First-principles data

SG4 gives the (100) face of Au-Ag-Zn compound AuAg$_5$Zn$_6$ in C2/m, No. 12 (20.3 Å film) (remark: doubtful: it includes the strain energy of another functional's geometry) a surface energy of 1.06 J/m².
r²SCAN+SOC predicts that the (100) face of CdZn$_2$Te$_3$ (cadmium zinc telluride) in Cmc2$_1$, No. 36 (13.1 Å film) (remark: doubtful: it includes the strain energy of another functional's geometry) has a surface energy of 0.25 J/m².
r²SCAN+D3(BJ) gives the (010) surface of Mg2Zn3SSe4 in Imm2 (8.1 Å film) (remark: doubtful: it includes the strain energy of another functional's geometry) a surface energy of 0.62 J/m².
GGA-PBEsol gives the (010) face of Hf$_2$NiSi$_2$ (hafnium nickel silicide) in C2/m, No. 12 (3.8 Å film) a surface energy of 2.51 J/m².
r²SCAN gives the (101) face of Y-V-Al compound YV$_2$Al$_4$ in I4/mmm, No. 139 (4.1 Å film) a surface energy of 1.83 J/m².
GGA-PBEsol gives the (100) face of Y$_2$Sc$_2$AlN$_5$ (yttrium scandium aluminum nitride) in C2/m, No. 12 (4.7 Å film) a surface energy of 3.03 J/m².
BEEF-vdW predicts that the (110) face of CaV$_2$O$_6$ (calcium metavanadate) in C2/c, No. 15 (14.0 Å film) (remark: doubtful: it includes the strain energy of another functional's geometry) has a surface energy of 0.39 J/m².
GGA-PBEsol gives the (100) face of MnPt$_7$Ge$_2$ (manganese platinum germanide) in I4/mmm, No. 139 (5.9 Å film) a surface energy of 1.87 J/m².